{"formula": "zinc-blende GaAs", "case": "Mg on the Ga site", "xc": "HSE06 + a hydrogenic model with r2SCAN's band mass", "remark": "spin-orbit coupling matters here, and is left out; not checked against measurements", "acceptor ionization energy (0/-1) [eV]": 0.03, "charge-state transition level (0/-1) under the CBM [eV]": 1.33, "observed": "GaAs (zincblende, F-43m): defect level above the valence band 0.03 eV (for Mg, acceptor)"}
{"formula": "4H-SiC", "case": "Cl on the C site, at the h site of C, total magnetic moment 1 μ_B for q = 0 and 0 μ_B for q = -1", "xc": "HSE06", "acceptor ionization energy (0/-1) [eV]": 2.81, "charge-state transition level (0/-1) under the CBM [eV]": 0.33}